DFT results

Crystal, Space group, Case, Functional, MLIP molecular adsorption energy of NH₃ (MLIP-relaxed structures) [eV]
Ce₃P₂Te(101̄2) surface, "P3̄m1, trigonal", -, PET-MAD, -0.84
Li2NiSnO4, I-4m2, (100) surface, PET-MAD, -0.92